Calculated properties

ordered PdI0.5Cl1.5 (space group P1) / r2SCAN+rVV10 / magnetic moment per atom 0.0 Bohr magnetons per atom
SrAuAl (space group P2$_1$3) / DFT (r2SCAN) / formation enthalpy -0.7 eV/atom
SrHf3S6 (space group C2/m) / r2SCAN, from the optical spectrum / plasma frequency ω$_p$ of the free electrons 3.57 eV
Rb2ZrTe2Se (space group Cmc21) / DFT (r2SCAN) / calculated band gap E$_g$ 1.5 eV
TlTi$_2$SbS$_4$ (space group R$\bar{3}$m) / DFT (r2SCAN) / formation enthalpy -1.1 eV/atom
ScMg$_2$ (space group I4/mmm) / anisotropic Eliashberg theory in PBEsol / anisotropic Eliashberg T$_c$ 0.0 K
lutetium disilicate (space group C2/m) / DFT-PBEsol / formation enthalpy -3.3 eV/atom
AuSn2P (space group R-3m) / r2SCAN+rVV10 / calculated band gap E$_g$ 0.0 eV
ThP2S6 (space group P42/m) / Boltzmann equation in r2SCAN+rVV10 / lattice thermal conductivity (κ$_{xx}$ + κ$_{yy}$ + κ$_{zz}$)/3 at 300 K (r2SCAN, BTE) 1.86 W/(m K)
SrIn$_3$ (space group Pm$\bar{3}$m) / DFT-PBEsol / mean atomic volume 27 Å3/atom
H$_4$BN (space group Amm2) / r2SCAN+rVV10 / magnetic moment per atom 0.0 Bohr magnetons per atom
Sc2Hf3Ti7N12 (space group Cmmm) / r2SCAN, for the best-conducting or the mean polarisation / lowest plasmon excitation energy (polarization-averaged or polarized along the best-conducting direction) 2.54 eV
LiCa$_2$Pd$_2$ (space group Immm) / DFT (r2SCAN) / mean atomic volume 21 Å3/atom
RbPtH (space group P4/mmm) / r2SCAN+rVV10 / mean atomic volume 21 Å3/atom
RbInW$_2$O$_8$ (space group P$\bar{3}$m1) / hybrid DFT (HSE06) / calculated band gap E$_g$ 6.3 eV
TaMoRe$_2$ (space group Fm$\bar{3}$m) / time-dependent LDA / main EELS peak energy (TDDFT) 25.5 eV
CsHgSiTe3 (space group P-1) / r2SCAN+rVV10 / mean atomic volume 37 Å3/atom
KTlPb2Te4 (space group I-42m) / DFT (r2SCAN) / mean atomic volume 34 Å3/atom
Ga2HTe2Cl (space group Cm) / rev-vdW-DF2 / mass density 4.34 g/cm^3
ordered RaBa$_{0.5}$Ca$_{0.5}$Bi (space group Immm) / r2SCAN+rVV10 / mass density 6.58 g/cm^3 / energy above the lowest-energy combination of other phases 53 meV/atom / energy of cohesion 3.07 eV/atom / DOS at E$_F$ 0.38 per eV per atom
PrPt (space group Cmcm) / r2SCAN+rVV10 / largest principal value of the plasma frequency tensor 6.07 eV / ħω_p,max − ħω_p,min 1.90 eV
PrRh2IrB2 (space group P6/mmm, No. 191) / r2SCAN+rVV10 / formation enthalpy -0.7 eV/atom
Hg8Sb3O4F15 (space group P-1) / DFT (r2SCAN) / mass density 6.99 g/cm^3 / energy above the lowest-energy combination of other phases 47 meV/atom / energy of cohesion 2.87 eV/atom
ordered ZrNI$_{0.5}$Br$_{0.5}$ (space group Ama2) / r2SCAN+rVV10 / mean atomic volume 24 Å3/atom
Pt$_2$InS$_3$ (space group R$\bar{3}$m) / DFT (r2SCAN) / formation enthalpy -0.5 eV/atom
Cs$_2$TiOF$_4$ (space group P4mm) / G₀W₀@r2SCAN / calculated direct–fundamental quasiparticle gap difference (G₀W₀, electron–hole interaction neglected) 0.00 eV
strontium nitride bromide (space group R$\bar{3}$m) / hybrid DFT (HSE06) / calculated minimum direct energy gap 2.94 eV
hafnium carbodiimide (space group Pnnm) / r2SCAN+rVV10 / magnetic moment per atom 0.0 Bohr magnetons per atom
ordered Ba$_{0.5}$Ca$_{0.5}$HI (space group P4mm) / rev-vdW-DF2 / magnetic moment per atom 0.0 Bohr magnetons per atom
beta-tellurium(VI) oxide / a calculation of effective masses (r2SCAN on HSE06's structure, without spin-orbit coupling) / average effective mass of holes 3.61 mₑ / electron effective mass for density of states calculations 0.58 mₑ / smallest principal value of the conduction-band effective mass tensor 0.46 mₑ / m*$_e$ along the heaviest axis 0.68 mₑ / CB to CB+1 separation ΔE at the CBM k-point 5.00 eV / valence-band DOS effective mass 9.33 mₑ
Rb$_2$Bi$_2$O$_5$ (space group Pbam) / DFT (r2SCAN) / planar-surface α$_s$ 68 % / plasmonic FOM (−Re ε/Im ε) at 633 nm 0.00 / optical reflectance for 633 nm light 17 % / visible light transmittance of a film 10 nm thick 81 % / polarization contrast in reflectance at 633 nm 18 points / principal plasma energy ratio ħω_p,mid/ħω_p,max 0.51
1T-SnSe2 (space group P-3m1) / r2SCAN+rVV10 / formation enthalpy -0.4 eV/atom; vs experiment: formation enthalpy -125 kJ/mol (298 K)